DFT (PBEsol) run on InN, In-site Zr, charge +1 (remark: the host's gap nearly or wholly closes in this functional) finished: Zr–N stretching force constant for the 4 nearest N neighbors = 10.3 eV/Å²